DFT results

When LaBiOSe2 (P4/nmm, tetragonal) is calculated with vdW-DF-cx, the V/N is 24.6 Å^3/atom.
We ran HSE06 on BaCaHfO4 (Pnma) and found that its V/N is 15.7 Å^3/atom.